Computed values

compound	space group	method	remark	mixing enthalpy with respect to Ibam SiS2 and Ibam SiTe2 [meV/atom]
SiTeS	C2, no. 5	r2SCAN+D3(BJ)	doubtful: the cell and its end members may not have kept one structure	33.51